First-principles data

* trigonal PbScIO6 [P312, trigonal], Cu_{i} (q = 0), 27 atoms per supercell: DD-r²SCANH (remark: doubtful: a hybrid seldom loses a moment, so this one has probably kept a false state from its start) calculated largest eigenvalue gap in the neighborhood of the Fermi level 1.827 eV, calculated E_LUMO − E_HOMO 0.000 eV, total spin moment per cell 0.000 μ_B, largest on-site spin moment 0.000 μ_B